{"formula": "m-hafnium(IV) oxide", "case": "N replacing O neighboring Sc replacing Hf (NO–ScHf), charge +1, spin 1/2, on the O site with 3 Hf at a mean 2.08 Å, about C1 symmetry, nucleus: Sc with 6 O at 2.05 to 2.26 Å and 1 N at 2.13 Å, part of the defect, 2.13 Å from the atom with the most spin", "xc": "r2SCAN on HSE06 geometries", "net spin within the atom's Voronoi cell [electrons]": -0.005}